We ran DFT (r2SCAN) on the C8La(10-10) surface (space group No. 191) (8.6 Å thin film) and found that its density of states within about 0.2 eV of the Fermi energy is 0.240 states/eV per atom.

We ran MS-B86bl on Pd5Se (space group No. 2) and found that its average volume per atom is 15.1 Å3/atom.